Simulation summary

| formula | theory | remark | fraction of the nitride etch rate due to the additive | common logarithm of the nitride etching rate in nanometres per minute | log10 of the selectivity toward nitride |
|---|---|---|---|---|---|
| HF + CF₃COOH (T = 150 °C, p = 15000 Pa) | B3LYP-D3(BJ) saddle energies with OrbMol vibrations in Eyring rates | the pressure is the additive's, beside 1,000 Pa of HF | 1 | -0.06 | 7.85 |